Computed values

When a (001) slab of tetragonal Mg4Ag3Tl (P4/mmm, No. 123) is calculated with r2SCAN, the surface energy is 0.58 J/m².
We ran r2SCAN on a (100) slab of orthorhombic LaPm2Si4 (Immm, No. 71) and found that its surface energy is 1.00 J/m².
We ran r2SCAN on a (102) slab of orthorhombic MgZr2N3 (Pnma, No. 62) and found that its surface energy is 1.53 J/m².
When a (02-21) slab of rhombohedral YMgCu10 (R3m, No. 160) is calculated with r2SCAN, the surface energy is 1.52 J/m².